D019 Fe3Sn in P63/mmc, +1.8% shear strain between [11-20] and [0001] / hybrid DFT (HSE06) / electronic density of states near the Fermi level (within about 0.2 eV): 0.306 states/eV per atom / spin polarisation of the electronic states near the Fermi level: -21.47 % / highest spin magnetic moment among all atomic sites: 3.077 μ_B / energy relative to the unstrained structure: 0.264 meV atom⁻¹ / stress in shear: 0.586 GPa [measured: unstrained Fe3Sn (D0_19, P63/mmc): ordered moment 2.27 μB (for Fe, 77 K)]
tetragonal Rh2RuTi3 in P4/mmm, #123 / PET-OMat-S (machine-learned potential) / shear modulus (VRH average): 37.56 GPa / aggregate Young's modulus Y (VRH): 105.6 GPa / stiffness matrix element C11: 206.8 GPa / stiffness matrix element C12: 187.2 GPa / stiffness matrix element C13: 161.2 GPa / stiffness matrix element C33: 244.1 GPa